Simulation summary

With r2SCAN, we obtain for Br substituting for At (2-fold site) in a sheet of LaAt3 (1 in 24) an a of 4.499 Å, a b-axis lattice constant of 10.47 Å, a separation of the outermost nuclei along the surface normal of 5.075 Å, an average bond length at the dopant site (2 nearest neighbors) of 2.965 Å and a change in the in-plane area per atom of -0.480 %. With r2SCAN, we obtain for Hg_Zn (next to 7 Cu, 1 Pt and 6 Zn) in Zn3Cu2Pt (space group P-3m1) (site fraction 1/18) an electronic density of states near the Fermi level (within about 0.4 eV) of 0.275 states/eV per atom. Calculations on a (10-10) slab of InNiY (space group P-62m) (thickness t = 12.7 Å) with PBEsol yield an electronic density of states near the Fermi level (within about 0.2 eV) of 0.877 states/eV per atom. Calculations on a (11-20) slab of TiSrSb2 (space group R-3m) (thickness t = 8.2 Å) with PBEsol yield a surface energy per unit area of 0.75 J m-2. With WC, we obtain for Au3TaSe4 (space group P-43m) (remark: doubtful: it includes the strain energy of another functional's geometry) a ΔE_f of -0.27 eV per atom. Calculations on ZnAuYLa (space group F-43m) with optPBE-vdW yield an electronic density of states near the Fermi level (within about 0.4 eV) of 0.968 states/eV per atom. Calculations on Ru3CrTa2 (space group R-3m) with SevenNet-l3i5 (machine-learned potential) yield a ΔE_f of -0.19 eV per atom. With sX-LDA, we obtain for the (0001) surface of Mg3La (space group P63/mmc) (5.2 Å film) (remark: doubtful: it includes the strain energy of another functional's geometry) a surface energy per unit area of 0.85 J m-2.